Compound, Space group, Theory, Elastic stiffness c11 [GPa], Elastic stiffness c12 [GPa], Elastic stiffness c13 [GPa], Elastic stiffness c33 [GPa], Elastic stiffness c44 [GPa]
GeSiP2, "P3m1, #156", PET-OMat-S+D3(BJ) (machine-learned potential), 139.4, 33.58, 3.05, 36.35, -14.76